First-principles data

Compound; Symmetry; System; Theory; Remark; Result
zinc blende AlP; F-43m, no. 216; Ni at the Al position (Ni(Al)); DD-RSH-CAM; this charge state isn't settled; "nearest-neighbor Ni-P distance (charge state +1) 2.37 angstrom; off-centre displacement of the Ni atom at charge +1 0.07 angstrom; nearest-neighbor Ni-P distance (charge state 0) 2.38 angstrom; off-centre displacement of the Ni atom at charge 0 0.06 angstrom; nearest-neighbor Ni-P distance (charge state -1) 2.39 angstrom; off-centre displacement of the Ni atom at charge -1 0.10 angstrom"
zinc blende GaP; F-43m, no. 216; Ni at the Ga position (Ni(Ga)); DFT (r2SCAN); this charge state isn't settled; "nearest-neighbor Ni-P distance (charge state +1) 2.18 angstrom; off-centre displacement of the Ni atom at charge +1 0.13 angstrom"